Computed values

[EAM (force field)] B2 CoAl (remark: doubtful: the cell and its end members may not have kept one structure): enthalpy of mixing ΔH_mix with respect to pure Fm-3m aluminum and Fm-3m cobalt = 68.42 meV/atom